Computed values

According to r2SCAN+SOC, SnInAuPd3 in P3m1, No. 156 (remark: doubtful: it includes the strain energy of another functional's geometry) has a formation energy of -0.45 eV per atom.
At the MACE-MPA-0 (machine-learned potential) level, W3Nb3Ge2Si in P-62m, No. 189 shows a bulk modulus of 230 GPa.
At the GGA-PBEsol level, GaNiMo in I4mm, No. 107 shows a resistivity times mean free path, ρλ (mean over directions) of 9.479 10⁻¹⁶ Ω m², a resistivity times mean free path, ρλ (in the basal plane) of 8.399 10⁻¹⁶ Ω m², a resistivity times mean free path, ρλ (along c) of 12.76 10⁻¹⁶ Ω m², a Poisson's ratio (Hill average) of 0.338, a longitudinal speed of sound in a polycrystal of 5.714 km/s and a transverse speed of sound in a polycrystal of 2.829 km/s.
According to LDA, In2SeI4 in I4/mmm (remark: without LO-TO splitting) has a highest zone-center phonon of 150 cm⁻¹.
At the BLYP+D3(BJ) level, CuHg2GaSe4 in I-42m (remark: without LO-TO splitting) shows a highest zone-center phonon of 239 cm⁻¹.
According to GGA-PBEsol, InPrSe2 in Amm2, No. 38 has a formation energy of -1.28 eV per atom.
At the HSE06+D3 level, CdI2-type vanadium(II) iodide (uniaxial strain ε = +1.5% along [1-100]) shows a volume of 33.6 Å³ per atom.
According to r²SCAN, TiZr4WN6 in P4mm, No. 99 has a density of states within about 0.4 eV of the Fermi level of 0.425 states/eV per atom.
According to GGA-PBEsol, Al3Cu3SeS5 in P31m, No. 157 has a volume of 18.7 Å³ per atom.
At the r²SCAN level, Cu5Ge in Cmmm, No. 65 (lattice parameters set to Cu5Si values) shows a mean distance to the nearest neighbour of 2.505 Å and a mean distance from the Ge site to its 12 nearest neighbours of 2.544 Å.
At the MACE-MPA-0 (machine-learned potential) level, manganese disilicide (MnSi2) in P6_222, No. 180 shows a lowest optical phonon at the zone centre (negative if imaginary) of 215.1 cm⁻¹.
At the PET-MAD-S 1.6 (machine-learned potential) level, zirconium orthogermanate (ZrGeO4) in I4_1/a, No. 88 ((001) biaxial strain, ε = +0.75%) shows a lowest optical phonon at the zone centre (negative if imaginary) of 165.0 cm⁻¹.
According to PBEsol+D3, Bi2InSe4Cl in C2/m has a volume of 25.2 Å³ per atom.
At the TM level, ZrBi2SrO6 in R3, No. 146 (remark: doubtful) shows a hole mass (harmonic mean over directions) of 2.936 m_e.
According to PET-MAD-S 1.6 (machine-learned potential), HfZr4TaN6 in P3m1 has a formation energy of -1.86 eV per atom.
At the LDA level, Cd3SSeTe in P3m1, No. 156 shows a formation energy of -0.50 eV per atom.